Relaxed structures from a DFT study of an adlayer of NH2 on Rh(100)

They can include metastable forms and reference structures, such as a clean host or a free molecule. Learned potentials proposed many of the starting structures, and made any amorphous part.

A slab (H16N8Rh80), relaxed in rev-vdW-DF2 with the first 48 atoms held:
104
Lattice="10.7803 0 0 0 10.7803 0 0 0 22.5" pbc="T T F"
Rh 0 0 6
Rh 2.695 0 6
Rh 5.39 0 6
Rh 8.085 0 6
Rh 0 2.695 6
Rh 2.695 2.695 6
Rh 5.39 2.695 6
Rh 8.085 2.695 6
Rh 0 5.39 6
Rh 2.695 5.39 6
Rh 5.39 5.39 6
Rh 8.085 5.39 6
Rh 0 8.085 6
Rh 2.695 8.085 6
Rh 5.39 8.085 6
Rh 8.085 8.085 6
Rh 1.347 1.347 7.906
Rh 4.043 1.347 7.906
Rh 6.738 1.347 7.906
Rh 9.433 1.347 7.906
Rh 1.347 4.043 7.906
Rh 4.043 4.043 7.906
Rh 6.738 4.043 7.906
Rh 9.433 4.043 7.906
Rh 1.347 6.738 7.906
Rh 4.043 6.738 7.906
Rh 6.738 6.738 7.906
Rh 9.433 6.738 7.906
Rh 1.347 9.433 7.906
Rh 4.043 9.433 7.906
Rh 6.738 9.433 7.906
Rh 9.433 9.433 7.906
Rh 0 0 9.811
Rh 2.695 0 9.811
Rh 5.39 0 9.811
Rh 8.085 0 9.811
Rh 0 2.695 9.811
Rh 2.695 2.695 9.811
Rh 5.39 2.695 9.811
Rh 8.085 2.695 9.811
Rh 0 5.39 9.811
Rh 2.695 5.39 9.811
Rh 5.39 5.39 9.811
Rh 8.085 5.39 9.811
Rh 0 8.085 9.811
Rh 2.695 8.085 9.811
Rh 5.39 8.085 9.811
Rh 8.085 8.085 9.811
Rh 4.043 1.338 11.725
Rh 9.433 1.338 11.725
Rh 1.348 1.358 11.725
Rh 6.738 1.358 11.725
Rh 1.348 4.033 11.725
Rh 6.738 4.033 11.725
Rh 4.043 4.053 11.725
Rh 9.433 4.053 11.725
Rh 1.348 6.748 11.725
Rh 4.043 6.728 11.725
Rh 6.738 6.748 11.725
Rh 9.433 6.728 11.725
Rh 1.348 9.423 11.725
Rh 4.043 9.443 11.725
Rh 6.738 9.423 11.725
Rh 9.433 9.443 11.725
Rh 2.718 0 13.611
Rh 5.368 0 13.611
Rh 8.108 0 13.611
Rh 10.758 0 13.611
Rh 0.023 2.695 13.611
Rh 2.672 2.695 13.611
Rh 5.413 2.695 13.611
Rh 8.062 2.695 13.611
Rh 2.718 5.39 13.611
Rh 5.368 5.39 13.611
Rh 8.108 5.39 13.611
Rh 10.758 5.39 13.611
Rh 0.023 8.085 13.611
Rh 2.672 8.085 13.611
Rh 5.413 8.085 13.611
Rh 8.063 8.085 13.611
N 1.348 0 15.159
N 6.738 0 15.159
N 4.043 2.696 15.159
N 9.433 2.696 15.159
N 1.347 5.391 15.159
N 6.738 5.391 15.159
N 4.043 8.086 15.159
N 9.433 8.085 15.159
H 1.348 0.845 15.737
H 6.738 0.846 15.737
H 4.043 1.851 15.738
H 9.433 1.851 15.738
H 4.043 3.541 15.737
H 9.433 3.541 15.737
H 1.348 4.546 15.738
H 6.738 4.546 15.738
H 1.347 6.236 15.737
H 6.738 6.236 15.737
H 4.043 7.241 15.737
H 9.433 7.241 15.737
H 4.043 8.931 15.737
H 9.433 8.93 15.737
H 1.348 9.936 15.737
H 6.738 9.936 15.738

A slab (H16N8Rh80), relaxed in rev-vdW-DF2 with the first 48 atoms held:
104
Lattice="10.7803 0 0 0 10.7803 0 0 0 22.5" pbc="T T F"
Rh 0 0 6
Rh 2.695 0 6
Rh 5.39 0 6
Rh 8.085 0 6
Rh 0 2.695 6
Rh 2.695 2.695 6
Rh 5.39 2.695 6
Rh 8.085 2.695 6
Rh 0 5.39 6
Rh 2.695 5.39 6
Rh 5.39 5.39 6
Rh 8.085 5.39 6
Rh 0 8.085 6
Rh 2.695 8.085 6
Rh 5.39 8.085 6
Rh 8.085 8.085 6
Rh 1.347 1.347 7.906
Rh 4.043 1.347 7.906
Rh 6.738 1.347 7.906
Rh 9.433 1.347 7.906
Rh 1.347 4.043 7.906
Rh 4.043 4.043 7.906
Rh 6.738 4.043 7.906
Rh 9.433 4.043 7.906
Rh 1.347 6.738 7.906
Rh 4.043 6.738 7.906
Rh 6.738 6.738 7.906
Rh 9.433 6.738 7.906
Rh 1.347 9.433 7.906
Rh 4.043 9.433 7.906
Rh 6.738 9.433 7.906
Rh 9.433 9.433 7.906
Rh 0 0 9.811
Rh 2.695 0 9.811
Rh 5.39 0 9.811
Rh 8.085 0 9.811
Rh 0 2.695 9.811
Rh 2.695 2.695 9.811
Rh 5.39 2.695 9.811
Rh 8.085 2.695 9.811
Rh 0 5.39 9.811
Rh 2.695 5.39 9.811
Rh 5.39 5.39 9.811
Rh 8.085 5.39 9.811
Rh 0 8.085 9.811
Rh 2.695 8.085 9.811
Rh 5.39 8.085 9.811
Rh 8.085 8.085 9.811
Rh 4.029 1.321 11.726
Rh 6.711 1.334 11.726
Rh 1.361 1.374 11.726
Rh 9.459 1.361 11.726
Rh 6.724 4.016 11.726
Rh 9.406 4.029 11.726
Rh 1.374 4.056 11.726
Rh 4.056 4.069 11.726
Rh 1.321 6.724 11.726
Rh 9.418 6.712 11.726
Rh 4.069 6.751 11.726
Rh 6.751 6.764 11.726
Rh 1.333 9.406 11.726
Rh 4.016 9.419 11.726
Rh 6.764 9.446 11.726
Rh 9.446 9.459 11.726
Rh 5.373 0.004 13.608
Rh 10.776 0.017 13.607
Rh 0.017 2.691 13.607
Rh 2.69 2.712 13.608
Rh 5.394 2.678 13.607
Rh 8.068 2.699 13.607
Rh 2.711 5.386 13.608
Rh 5.386 5.407 13.607
Rh 8.089 5.373 13.607
Rh 10.763 5.394 13.607
Rh 0.004 8.068 13.607
Rh 2.678 8.089 13.607
Rh 5.407 8.081 13.607
Rh 8.081 8.102 13.607
Rh 2.699 10.763 13.607
Rh 8.102 10.776 13.607
N 1.347 -0.001 15.171
N 8.084 1.347 15.17
N 4.042 2.695 15.171
N 10.779 4.043 15.171
N 6.737 5.39 15.171
N 2.694 6.737 15.17
N 9.432 8.085 15.171
N 5.389 9.432 15.171
H 7.241 1.329 15.75
H 4.06 3.539 15.75
H 9.934 4.025 15.749
H 6.755 6.234 15.75
H 1.85 6.72 15.749
H 9.45 8.929 15.75
H 4.546 9.414 15.75
H 1.329 9.935 15.749
H 1.365 0.842 15.751
H 8.928 1.365 15.75
H 4.024 1.851 15.75
H 0.842 4.061 15.751
H 6.72 4.546 15.75
H 3.537 6.755 15.75
H 9.414 7.242 15.75
H 6.233 9.45 15.75

A slab (H16N8Rh80), relaxed in rev-vdW-DF2 with the first 48 atoms held:
104
Lattice="10.7803 0 0 0 10.7803 0 0 0 22.5" pbc="T T F"
Rh 0 0 6
Rh 2.695 0 6
Rh 5.39 0 6
Rh 8.085 0 6
Rh 0 2.695 6
Rh 2.695 2.695 6
Rh 5.39 2.695 6
Rh 8.085 2.695 6
Rh 0 5.39 6
Rh 2.695 5.39 6
Rh 5.39 5.39 6
Rh 8.085 5.39 6
Rh 0 8.085 6
Rh 2.695 8.085 6
Rh 5.39 8.085 6
Rh 8.085 8.085 6
Rh 1.347 1.347 7.906
Rh 4.043 1.347 7.906
Rh 6.738 1.347 7.906
Rh 9.433 1.347 7.906
Rh 1.347 4.043 7.906
Rh 4.043 4.043 7.906
Rh 6.738 4.043 7.906
Rh 9.433 4.043 7.906
Rh 1.347 6.738 7.906
Rh 4.043 6.738 7.906
Rh 6.738 6.738 7.906
Rh 9.433 6.738 7.906
Rh 1.347 9.433 7.906
Rh 4.043 9.433 7.906
Rh 6.738 9.433 7.906
Rh 9.433 9.433 7.906
Rh 0 0 9.811
Rh 2.695 0 9.811
Rh 5.39 0 9.811
Rh 8.085 0 9.811
Rh 0 2.695 9.811
Rh 2.695 2.695 9.811
Rh 5.39 2.695 9.811
Rh 8.085 2.695 9.811
Rh 0 5.39 9.811
Rh 2.695 5.39 9.811
Rh 5.39 5.39 9.811
Rh 8.085 5.39 9.811
Rh 0 8.085 9.811
Rh 2.695 8.085 9.811
Rh 5.39 8.085 9.811
Rh 8.085 8.085 9.811
Rh 9.435 1.325 11.723
Rh 4.036 1.364 11.732
Rh 6.75 1.355 11.704
Rh 4.036 4.026 11.732
Rh 6.75 4.035 11.704
Rh 9.435 4.064 11.723
Rh 4.04 6.715 11.723
Rh 6.725 6.745 11.704
Rh 9.439 6.755 11.732
Rh 6.725 9.425 11.704
Rh 9.439 9.416 11.732
Rh 4.04 9.455 11.723
Rh 1.331 1.355 11.753
Rh 1.331 4.035 11.753
Rh 1.364 6.745 11.752
Rh 1.364 9.425 11.753
Rh 5.413 2.695 13.513
Rh 8.062 8.085 13.512
Rh 5.388 0.017 13.599
Rh 10.762 0.021 13.589
Rh 8.054 2.695 13.606
Rh 10.762 2.695 13.615
Rh 2.712 5.411 13.589
Rh 5.388 5.373 13.599
Rh 8.086 5.407 13.599
Rh 10.762 5.37 13.589
Rh 2.713 8.085 13.615
Rh 5.421 8.085 13.606
Rh 2.713 10.76 13.589
Rh 8.087 10.764 13.599
Rh 2.705 2.695 13.799
Rh 10.77 8.085 13.799
N 2.7 1.193 15.224
N 9.387 2.696 15.173
N 2.696 4.198 15.224
N 6.737 5.39 15.166
N 10.772 6.583 15.224
N 4.088 8.086 15.173
N 10.777 9.588 15.224
N 6.738 10.779 15.166
H 6.758 0.842 15.745
H 6.758 4.545 15.744
H 6.717 6.235 15.744
H 6.717 9.933 15.742
H 1.849 1.192 15.796
H 3.535 1.196 15.816
H 9.396 1.853 15.753
H 9.396 3.54 15.752
H 1.843 4.198 15.793
H 3.529 4.195 15.819
H 0.84 6.582 15.799
H 9.934 6.587 15.813
H 4.08 7.243 15.754
H 4.08 8.93 15.752
H 0.848 9.588 15.795
H 9.942 9.583 15.817

A slab (H16N8Rh80), relaxed in rev-vdW-DF2 with the first 48 atoms held:
104
Lattice="10.7803 0 0 0 10.7803 0 0 0 22.5" pbc="T T F"
Rh 0 0 6
Rh 2.695 0 6
Rh 5.39 0 6
Rh 8.085 0 6
Rh 0 2.695 6
Rh 2.695 2.695 6
Rh 5.39 2.695 6
Rh 8.085 2.695 6
Rh 0 5.39 6
Rh 2.695 5.39 6
Rh 5.39 5.39 6
Rh 8.085 5.39 6
Rh 0 8.085 6
Rh 2.695 8.085 6
Rh 5.39 8.085 6
Rh 8.085 8.085 6
Rh 1.347 1.347 7.906
Rh 4.043 1.347 7.906
Rh 6.738 1.347 7.906
Rh 9.433 1.347 7.906
Rh 1.347 4.043 7.906
Rh 4.043 4.043 7.906
Rh 6.738 4.043 7.906
Rh 9.433 4.043 7.906
Rh 1.347 6.738 7.906
Rh 4.043 6.738 7.906
Rh 6.738 6.738 7.906
Rh 9.433 6.738 7.906
Rh 1.347 9.433 7.906
Rh 4.043 9.433 7.906
Rh 6.738 9.433 7.906
Rh 9.433 9.433 7.906
Rh 0 0 9.811
Rh 2.695 0 9.811
Rh 5.39 0 9.811
Rh 8.085 0 9.811
Rh 0 2.695 9.811
Rh 2.695 2.695 9.811
Rh 5.39 2.695 9.811
Rh 8.085 2.695 9.811
Rh 0 5.39 9.811
Rh 2.695 5.39 9.811
Rh 5.39 5.39 9.811
Rh 8.085 5.39 9.811
Rh 0 8.085 9.811
Rh 2.695 8.085 9.811
Rh 5.39 8.085 9.811
Rh 8.085 8.085 9.811
Rh 9.427 1.334 11.707
Rh 1.343 1.363 11.742
Rh 4.041 1.356 11.733
Rh 6.745 1.352 11.704
Rh 1.343 4.028 11.742
Rh 4.041 4.035 11.733
Rh 6.744 4.038 11.704
Rh 9.427 4.056 11.707
Rh 4.028 6.73 11.745
Rh 6.731 6.747 11.704
Rh 9.443 6.747 11.725
Rh 4.028 9.441 11.745
Rh 6.731 9.424 11.704
Rh 9.443 9.424 11.724
Rh 1.36 6.745 11.763
Rh 1.359 9.425 11.763
Rh 10.762 0.009 13.513
Rh 5.413 2.695 13.512
Rh 10.762 5.381 13.513
Rh 5.393 0.018 13.599
Rh 8.108 0.001 13.597
Rh 8.059 2.695 13.597
Rh 10.765 2.695 13.616
Rh 2.696 5.392 13.592
Rh 5.393 5.372 13.6
Rh 8.108 5.389 13.597
Rh 5.451 8.085 13.582
Rh 8.03 8.085 13.571
Rh 2.696 10.779 13.592
Rh 2.705 2.695 13.814
Rh 2.722 8.085 13.772
Rh 10.743 8.085 13.793
N 6.757 0.005 15.161
N 2.677 1.197 15.237
N 9.393 2.695 15.168
N 2.679 4.192 15.237
N 6.757 5.384 15.161
N 4.238 8.085 15.203
N 9.227 8.086 15.208
N 1.348 8.086 15.269
H 6.765 0.845 15.746
H 9.396 1.851 15.747
H 9.396 3.54 15.747
H 6.766 4.544 15.745
H 6.745 6.234 15.732
H 6.745 9.934 15.731
H 1.825 1.2 15.805
H 3.511 1.186 15.831
H 1.827 4.19 15.806
H 3.513 4.203 15.83
H 4.221 7.242 15.784
H 9.234 7.241 15.788
H 4.221 8.928 15.784
H 9.234 8.93 15.788
H 1.355 7.244 15.855
H 1.355 8.928 15.854

A slab (H20N10Rh80), relaxed in rev-vdW-DF2 with the first 48 atoms held:
110
Lattice="10.7803 0 0 0 10.7803 0 0 0 22.5" pbc="T T F"
Rh 0 0 6
Rh 2.695 0 6
Rh 5.39 0 6
Rh 8.085 0 6
Rh 0 2.695 6
Rh 2.695 2.695 6
Rh 5.39 2.695 6
Rh 8.085 2.695 6
Rh 0 5.39 6
Rh 2.695 5.39 6
Rh 5.39 5.39 6
Rh 8.085 5.39 6
Rh 0 8.085 6
Rh 2.695 8.085 6
Rh 5.39 8.085 6
Rh 8.085 8.085 6
Rh 1.347 1.347 7.906
Rh 4.043 1.347 7.906
Rh 6.738 1.347 7.906
Rh 9.433 1.347 7.906
Rh 1.347 4.043 7.906
Rh 4.043 4.043 7.906
Rh 6.738 4.043 7.906
Rh 9.433 4.043 7.906
Rh 1.347 6.738 7.906
Rh 4.043 6.738 7.906
Rh 6.738 6.738 7.906
Rh 9.433 6.738 7.906
Rh 1.347 9.433 7.906
Rh 4.043 9.433 7.906
Rh 6.738 9.433 7.906
Rh 9.433 9.433 7.906
Rh 0 0 9.811
Rh 2.695 0 9.811
Rh 5.39 0 9.811
Rh 8.085 0 9.811
Rh 0 2.695 9.811
Rh 2.695 2.695 9.811
Rh 5.39 2.695 9.811
Rh 8.085 2.695 9.811
Rh 0 5.39 9.811
Rh 2.695 5.39 9.811
Rh 5.39 5.39 9.811
Rh 8.085 5.39 9.811
Rh 0 8.085 9.811
Rh 2.695 8.085 9.811
Rh 5.39 8.085 9.811
Rh 8.085 8.085 9.811
Rh 6.748 1.32 11.699
Rh 1.342 1.366 11.743
Rh 4.06 1.354 11.739
Rh 9.416 1.352 11.736
Rh 1.365 4.037 11.714
Rh 4.061 4.023 11.746
Rh 6.727 4.048 11.68
Rh 9.406 4.048 11.712
Rh 4.015 6.731 11.72
Rh 9.462 6.726 11.729
Rh 6.736 6.765 11.687
Rh 4.014 9.45 11.726
Rh 6.755 9.435 11.722
Rh 9.45 9.43 11.715
Rh 1.35 6.733 11.77
Rh 1.338 9.432 11.776
Rh 5.428 8.081 13.533
Rh 8.041 8.083 13.542
Rh 0.015 0.026 13.586
Rh 2.695 0.002 13.59
Rh 5.402 2.688 13.593
Rh 8.096 2.711 13.561
Rh 10.759 2.7 13.589
Rh 2.707 5.396 13.588
Rh 5.396 5.399 13.567
Rh 8.078 5.385 13.568
Rh 10.769 5.372 13.607
Rh 5.371 10.777 13.574
Rh 2.721 2.7 13.813
Rh 2.719 8.082 13.765
Rh 10.746 8.062 13.779
Rh 8.083 10.767 13.8
N 6.777 2.674 15.145
N 6.731 5.684 15.138
N 9.583 0.252 15.217
N 2.661 1.206 15.237
N 10.578 4.021 15.176
N 2.964 4.2 15.221
N 9.224 7.871 15.186
N 4.238 8.067 15.185
N 6.572 10.427 15.202
N 1.345 8.142 15.261
H 6.739 6.66 15.455
H 6.58 9.441 15.489
H 9.573 1.197 15.615
H 9.651 4.029 15.611
H 3.914 4.192 15.605
H 9.23 6.938 15.612
H 6.847 1.829 15.711
H 1.802 1.199 15.794
H 3.487 1.193 15.842
H 6.793 3.472 15.779
H 4.223 7.218 15.758
H 4.217 8.906 15.772
H 1.359 9.013 15.804
H 0.512 3.982 15.908
H 1.351 7.328 15.886
H 9.199 8.579 15.927
H 2.295 4.24 15.998
H 6.706 5.085 15.972
H 9.649 10.351 15.982
H 6.515 0.223 16.051

A slab (H20N10Rh80), relaxed in rev-vdW-DF2 with the first 48 atoms held:
110
Lattice="10.7803 0 0 0 10.7803 0 0 0 22.5" pbc="T T F"
Rh 0 0 6
Rh 2.695 0 6
Rh 5.39 0 6
Rh 8.085 0 6
Rh 0 2.695 6
Rh 2.695 2.695 6
Rh 5.39 2.695 6
Rh 8.085 2.695 6
Rh 0 5.39 6
Rh 2.695 5.39 6
Rh 5.39 5.39 6
Rh 8.085 5.39 6
Rh 0 8.085 6
Rh 2.695 8.085 6
Rh 5.39 8.085 6
Rh 8.085 8.085 6
Rh 1.347 1.347 7.906
Rh 4.043 1.347 7.906
Rh 6.738 1.347 7.906
Rh 9.433 1.347 7.906
Rh 1.347 4.043 7.906
Rh 4.043 4.043 7.906
Rh 6.738 4.043 7.906
Rh 9.433 4.043 7.906
Rh 1.347 6.738 7.906
Rh 4.043 6.738 7.906
Rh 6.738 6.738 7.906
Rh 9.433 6.738 7.906
Rh 1.347 9.433 7.906
Rh 4.043 9.433 7.906
Rh 6.738 9.433 7.906
Rh 9.433 9.433 7.906
Rh 0 0 9.811
Rh 2.695 0 9.811
Rh 5.39 0 9.811
Rh 8.085 0 9.811
Rh 0 2.695 9.811
Rh 2.695 2.695 9.811
Rh 5.39 2.695 9.811
Rh 8.085 2.695 9.811
Rh 0 5.39 9.811
Rh 2.695 5.39 9.811
Rh 5.39 5.39 9.811
Rh 8.085 5.39 9.811
Rh 0 8.085 9.811
Rh 2.695 8.085 9.811
Rh 5.39 8.085 9.811
Rh 8.085 8.085 9.811
Rh 1.32 1.35 11.707
Rh 4.071 1.34 11.715
Rh 6.756 1.329 11.698
Rh 9.408 1.356 11.742
Rh 1.375 4.04 11.707
Rh 4.068 4.034 11.743
Rh 9.405 4.05 11.715
Rh 6.719 4.061 11.698
Rh 4.024 6.74 11.717
Rh 6.718 6.743 11.721
Rh 9.459 6.721 11.73
Rh 4.017 9.449 11.73
Rh 6.757 9.427 11.721
Rh 9.451 9.43 11.717
Rh 1.357 6.739 11.768
Rh 1.338 9.431 11.768
Rh 5.428 8.086 13.539
Rh 8.047 8.085 13.54
Rh 0.024 0.028 13.589
Rh 2.689 0.022 13.599
Rh 5.375 0.008 13.566
Rh 2.702 2.689 13.582
Rh 5.378 2.673 13.58
Rh 8.097 2.717 13.58
Rh 10.773 2.701 13.582
Rh 0.006 5.369 13.599
Rh 2.671 5.362 13.589
Rh 8.1 5.382 13.566
Rh 5.384 5.393 13.795
Rh 2.722 8.102 13.775
Rh 10.754 8.068 13.775
Rh 8.091 10.777 13.796
N 6.738 2.695 15.139
N 9.588 0.264 15.213
N 2.698 1.371 15.176
N 10.777 4.019 15.176
N 3.888 5.126 15.212
N 6.889 5.719 15.194
N 9.235 7.895 15.185
N 4.241 8.275 15.185
N 6.586 10.451 15.194
N 1.348 8.086 15.265
H 6.889 6.703 15.488
H 6.587 9.467 15.488
H 9.579 1.214 15.601
H 3.897 4.176 15.601
H 9.251 6.966 15.619
H 4.225 9.203 15.619
H 6.798 1.874 15.738
H 6.679 3.517 15.738
H 1.853 1.376 15.754
H 3.541 1.358 15.755
H 0.842 4.014 15.754
H 9.934 4.032 15.755
H 1.342 7.242 15.849
H 1.354 8.93 15.849
H 4.262 7.559 15.918
H 9.214 8.61 15.918
H 6.55 0.253 16.04
H 6.923 5.137 16.04
H 3.823 5.799 15.984
H 9.652 10.371 15.984

A slab (H20N10Rh80), relaxed in rev-vdW-DF2 with the first 48 atoms held:
110
Lattice="10.7803 0 0 0 10.7803 0 0 0 22.5" pbc="T T F"
Rh 0 0 6
Rh 2.695 0 6
Rh 5.39 0 6
Rh 8.085 0 6
Rh 0 2.695 6
Rh 2.695 2.695 6
Rh 5.39 2.695 6
Rh 8.085 2.695 6
Rh 0 5.39 6
Rh 2.695 5.39 6
Rh 5.39 5.39 6
Rh 8.085 5.39 6
Rh 0 8.085 6
Rh 2.695 8.085 6
Rh 5.39 8.085 6
Rh 8.085 8.085 6
Rh 1.347 1.347 7.906
Rh 4.043 1.347 7.906
Rh 6.738 1.347 7.906
Rh 9.433 1.347 7.906
Rh 1.347 4.043 7.906
Rh 4.043 4.043 7.906
Rh 6.738 4.043 7.906
Rh 9.433 4.043 7.906
Rh 1.347 6.738 7.906
Rh 4.043 6.738 7.906
Rh 6.738 6.738 7.906
Rh 9.433 6.738 7.906
Rh 1.347 9.433 7.906
Rh 4.043 9.433 7.906
Rh 6.738 9.433 7.906
Rh 9.433 9.433 7.906
Rh 0 0 9.811
Rh 2.695 0 9.811
Rh 5.39 0 9.811
Rh 8.085 0 9.811
Rh 0 2.695 9.811
Rh 2.695 2.695 9.811
Rh 5.39 2.695 9.811
Rh 8.085 2.695 9.811
Rh 0 5.39 9.811
Rh 2.695 5.39 9.811
Rh 5.39 5.39 9.811
Rh 8.085 5.39 9.811
Rh 0 8.085 9.811
Rh 2.695 8.085 9.811
Rh 5.39 8.085 9.811
Rh 8.085 8.085 9.811
Rh 4.068 1.346 11.745
Rh 9.409 1.347 11.739
Rh 1.339 1.36 11.688
Rh 6.746 1.368 11.723
Rh 1.367 4.045 11.725
Rh 4.033 4.038 11.708
Rh 9.441 4.043 11.702
Rh 1.367 6.735 11.725
Rh 4.033 6.742 11.708
Rh 9.441 6.738 11.702
Rh 1.339 9.42 11.688
Rh 4.068 9.434 11.745
Rh 6.746 9.412 11.723
Rh 9.409 9.433 11.739
Rh 6.727 4.029 11.753
Rh 6.727 6.751 11.753
Rh 5.412 5.39 13.525
Rh 8.11 5.39 13.485
Rh 2.686 0 13.556
Rh 5.378 0 13.581
Rh 8.122 0 13.616
Rh 10.762 0 13.583
Rh 0.054 2.7 13.57
Rh 2.64 2.685 13.577
Rh 10.743 5.39 13.579
Rh 0.053 8.081 13.57
Rh 2.639 8.095 13.577
Rh 5.365 2.683 13.78
Rh 8.116 2.715 13.777
Rh 2.69 5.39 13.785
Rh 5.364 8.097 13.781
Rh 8.116 8.066 13.778
N 1.339 0 15.141
N 6.735 0 15.151
N 3.85 2.35 15.183
N 9.623 2.642 15.2
N 6.738 3.116 15.23
N 1.179 5.39 15.21
N 4.235 5.39 15.19
N 6.737 7.664 15.23
N 9.623 8.139 15.2
N 3.849 8.429 15.183
H 3.865 1.373 15.498
H 6.747 4.115 15.477
H 6.746 6.664 15.478
H 3.864 9.407 15.498
H 1.342 0.847 15.716
H 6.723 0.826 15.749
H 9.616 1.772 15.742
H 9.616 9.008 15.742
H 1.342 9.933 15.716
H 6.723 9.954 15.748
H 9.609 3.462 15.814
H 1.181 4.545 15.79
H 4.309 4.566 15.788
H 1.181 6.235 15.79
H 4.31 6.214 15.788
H 9.609 7.319 15.814
H 3.783 2.957 16.01
H 3.781 7.823 16.01
H 6.767 2.57 16.103
H 6.767 8.21 16.103

A slab (H20N10Rh80), relaxed in rev-vdW-DF2 with the first 48 atoms held:
110
Lattice="10.7803 0 0 0 10.7803 0 0 0 22.5" pbc="T T F"
Rh 0 0 6
Rh 2.695 0 6
Rh 5.39 0 6
Rh 8.085 0 6
Rh 0 2.695 6
Rh 2.695 2.695 6
Rh 5.39 2.695 6
Rh 8.085 2.695 6
Rh 0 5.39 6
Rh 2.695 5.39 6
Rh 5.39 5.39 6
Rh 8.085 5.39 6
Rh 0 8.085 6
Rh 2.695 8.085 6
Rh 5.39 8.085 6
Rh 8.085 8.085 6
Rh 1.347 1.347 7.906
Rh 4.043 1.347 7.906
Rh 6.738 1.347 7.906
Rh 9.433 1.347 7.906
Rh 1.347 4.043 7.906
Rh 4.043 4.043 7.906
Rh 6.738 4.043 7.906
Rh 9.433 4.043 7.906
Rh 1.347 6.738 7.906
Rh 4.043 6.738 7.906
Rh 6.738 6.738 7.906
Rh 9.433 6.738 7.906
Rh 1.347 9.433 7.906
Rh 4.043 9.433 7.906
Rh 6.738 9.433 7.906
Rh 9.433 9.433 7.906
Rh 0 0 9.811
Rh 2.695 0 9.811
Rh 5.39 0 9.811
Rh 8.085 0 9.811
Rh 0 2.695 9.811
Rh 2.695 2.695 9.811
Rh 5.39 2.695 9.811
Rh 8.085 2.695 9.811
Rh 0 5.39 9.811
Rh 2.695 5.39 9.811
Rh 5.39 5.39 9.811
Rh 8.085 5.39 9.811
Rh 0 8.085 9.811
Rh 2.695 8.085 9.811
Rh 5.39 8.085 9.811
Rh 8.085 8.085 9.811
Rh 1.338 1.359 11.694
Rh 4.063 1.351 11.741
Rh 6.743 1.365 11.724
Rh 9.409 1.352 11.735
Rh 1.366 4.042 11.725
Rh 9.414 4.043 11.725
Rh 1.372 6.733 11.735
Rh 4.037 6.72 11.724
Rh 6.717 6.735 11.741
Rh 9.442 6.726 11.694
Rh 1.341 9.412 11.698
Rh 6.744 9.413 11.707
Rh 4.037 9.452 11.707
Rh 9.44 9.453 11.698
Rh 6.724 4.033 11.759
Rh 4.057 4.052 11.759
Rh 0.055 2.695 13.573
Rh 2.629 2.681 13.583
Rh 8.151 5.404 13.583
Rh 10.726 5.39 13.573
Rh 0.028 8.088 13.594
Rh 2.663 8.105 13.608
Rh 5.398 8.106 13.578
Rh 8.093 8.101 13.563
Rh 2.688 10.765 13.563
Rh 5.383 10.76 13.578
Rh 8.117 10.76 13.608
Rh 10.752 10.778 13.594
Rh 5.335 2.652 13.764
Rh 8.128 2.691 13.768
Rh 2.652 5.394 13.768
Rh 5.445 5.434 13.764
N 9.443 8.088 15.141
N 4.038 8.367 15.139
N 6.742 10.499 15.139
N 1.337 10.777 15.141
N 3.836 2.276 15.181
N 9.63 2.67 15.203
N 6.722 2.778 15.236
N 4.058 5.307 15.236
N 1.15 5.415 15.203
N 6.944 5.809 15.181
H 3.861 1.281 15.438
H 6.92 6.804 15.439
H 4.047 9.328 15.496
H 6.733 9.537 15.496
H 1.346 0.847 15.712
H 9.434 7.238 15.712
H 9.443 8.931 15.723
H 1.338 9.934 15.723
H 9.622 1.817 15.77
H 9.612 3.509 15.793
H 6.69 3.653 15.762
H 4.09 4.432 15.762
H 1.169 4.576 15.793
H 1.159 6.268 15.77
H 6.746 0.354 15.943
H 6.725 2.018 15.922
H 4.056 6.067 15.922
H 4.034 7.731 15.943
H 3.808 2.822 16.053
H 6.973 5.263 16.053
